DFT results

crystal  symmetry  case  functional  remark  result
AlCo<sub>2</sub>Ta (1 1 0)  P4/mmm  t<sub>film</sub> = 7.9 Å  GGA-PBEsol  -  γ<sub>surf</sub> 2.62 J m-2
Lu<sub>8</sub>Te  P-62m  tungsten incorporated on the lutetium sublattice (WLu) (13-fold site), on 1 of 24 sublattice sites  r²SCAN  -  lattice constant a 8.943 Å; c lattice constant 3.624 Å; average distance from the dopant site to its 13 nearest neighbors 3.421 Å; volume change per atom -2.619 %
Ge<sub>2</sub>Si<sub>3</sub>Sn (1 0 0)  Imm2  hydrogen-terminated film, 8.0 Å thick  GGA-PBE  doubtful: it includes the strain energy of another functional's geometry  surface energy referenced to the bulk and molecular H<sub>2</sub> 0.236 J m-2
BiPd (10-10)  P6<sub>3</sub>/mmc  t<sub>film</sub> = 11.1 Å  GGA-PBEsol  -  γ<sub>surf</sub> 0.81 J m-2